Calculated properties

DFT-HSE06 gives Ga substituting for Zr in rock-salt ZrC (Fm-3m) (1 in 16) a DOS within ~0.4 eV of E$_{F}$ of 0.186 states/eV per atom.